[GGA-PBE] AlPN2, 2D form, -0.8% in-plane biaxial strain: ionization energy = 6.05 eV
[GGA-PBEsol] ordered W0.5Mo0.5S2, 2D form, -0.75% in-plane uniaxial strain perpendicular to the shortest lattice vector: ionization energy = 5.81 eV
[GGA-PBEsol] ordered W0.5Mo0.5Se1.5Te0.5, 2D form (remark: doubtful): ionization energy = 5.33 eV
[HSE06@PBE] BiSb5Te9, 2D form: ionization energy = 5.26 eV